Mg$_2$InVO$_6$ in R3 / r²SCAN (remark: signs depend on the cell's orientation) / piezoelectric strain constant d11: -3.9 pC/N / piezoelectric strain constant d14: 8.8 pC/N / piezoelectric strain constant d15: 29.8 pC/N / piezoelectric strain constant d22: 7.2 pC/N / piezoelectric strain constant d31: 1.7 pC/N / piezoelectric strain constant d33: 3.6 pC/N
chalcopyrite CuAlSe2 in I-42d / r²SCAN (remark: signs depend on the cell's orientation) / piezoelectric strain constant d14: 1.3 pC/N / piezoelectric strain constant d36: 0.6 pC/N
B$_3$AsO$_6$ in C2 / r²SCAN (remark: signs depend on the cell's orientation) / piezoelectric strain constant d34: -40.5 pC/N / piezoelectric strain constant d36: 0.7 pC/N
BaV$_3$(BO$_3$)$_4$ in P1 / PBEsol+U (remark: signs depend on the cell's orientation) / piezoelectric strain constant d31: 0.6 pC/N / piezoelectric strain constant d32: 0.0 pC/N / piezoelectric strain constant d33: -3.8 pC/N / piezoelectric strain constant d34: 7.7 pC/N / piezoelectric strain constant d35: -10.4 pC/N / piezoelectric strain constant d36: -3.1 pC/N
Se$_2$S in C2 / r2SCAN+rVV10 and r2SCAN (remark: signs depend on the cell's orientation) / piezoelectric strain constant d14: 43.4 pC/N / piezoelectric strain constant d16: -140 pC/N / piezoelectric strain constant d21: -49.8 pC/N / piezoelectric strain constant d22: 31.3 pC/N / piezoelectric strain constant d23: 3.0 pC/N / piezoelectric strain constant d25: -36.3 pC/N
TiFeRhAl in F-43m / r²SCAN (remark: signs depend on the cell's orientation) / piezoelectric strain constant d14: -5.7 pC/N
Ag$_2$ZnSiO$_4$ in Pc / r²SCAN (remark: signs depend on the cell's orientation) / piezoelectric strain constant d31: 0.8 pC/N / piezoelectric strain constant d32: -0.6 pC/N / piezoelectric strain constant d33: 0.5 pC/N / piezoelectric strain constant d35: -20.4 pC/N
Tl2HgSiSe4 in I-42m / r2SCAN+rVV10 and r2SCAN (remark: signs depend on the cell's orientation) / piezoelectric strain constant d14: 47.2 pC/N / piezoelectric strain constant d36: 39.9 pC/N
huntite-type YAl$_3$(BO$_3$)$_4$ / r²SCAN (remark: signs depend on the cell's orientation) / piezoelectric strain constant d11: -5.7 pC/N / piezoelectric strain constant d14: 8.2 pC/N
MgAl2TiO6 in R3 / r²SCAN (remark: signs depend on the cell's orientation) / piezoelectric strain constant d11: -2.6 pC/N / piezoelectric strain constant d14: 4.0 pC/N / piezoelectric strain constant d15: -2.2 pC/N / piezoelectric strain constant d22: -0.6 pC/N / piezoelectric strain constant d31: -0.3 pC/N / piezoelectric strain constant d33: 2.1 pC/N
Sr$_3$SnS$_4$ in Pmm2 / r2SCAN+rVV10 and r2SCAN (remark: signs depend on the cell's orientation) / piezoelectric strain constant d15: 16.1 pC/N / piezoelectric strain constant d24: -12.1 pC/N / piezoelectric strain constant d31: -2.4 pC/N / piezoelectric strain constant d32: -1.6 pC/N / piezoelectric strain constant d33: 7.4 pC/N
berlinite (AlPO4) in P3121 / r²SCAN (remark: signs depend on the cell's orientation) / piezoelectric strain constant d11: 3.1 pC/N / piezoelectric strain constant d14: -1.1 pC/N [lab value: piezoelectric coefficient d14 = 1.3 pC/N (berlinite, single crystal)]
TeSe$_3$O$_9$ in Cc / r²SCAN (remark: signs depend on the cell's orientation) / piezoelectric strain constant d11: -30.6 pC/N / piezoelectric strain constant d12: -12.0 pC/N / piezoelectric strain constant d13: 13.6 pC/N / piezoelectric strain constant d15: 7.2 pC/N / piezoelectric strain constant d24: 12.0 pC/N / piezoelectric strain constant d26: -22.4 pC/N
CaBi$_2$Ta$_2$O$_9$ in Cmc2$_1$ / r²SCAN (remark: signs depend on the cell's orientation) / piezoelectric strain constant d15: -16.5 pC/N / piezoelectric strain constant d24: 48.0 pC/N / piezoelectric strain constant d31: 5.7 pC/N / piezoelectric strain constant d32: 6.5 pC/N / piezoelectric strain constant d33: 18.0 pC/N
ZnMn$_2$SnO$_6$ in R3 / r2SCAN+U and HSE06 (remark: signs depend on the cell's orientation) / piezoelectric strain constant d11: 3.3 pC/N / piezoelectric strain constant d14: -5.6 pC/N / piezoelectric strain constant d15: 1.5 pC/N / piezoelectric strain constant d22: -1.0 pC/N / piezoelectric strain constant d31: -0.3 pC/N / piezoelectric strain constant d33: 0.8 pC/N
La$_3$Ga$_3$Al$_2$SnO$_{14}$ in P321 / r²SCAN (remark: signs depend on the cell's orientation) / piezoelectric strain constant d11: -3.7 pC/N / piezoelectric strain constant d14: 2.9 pC/N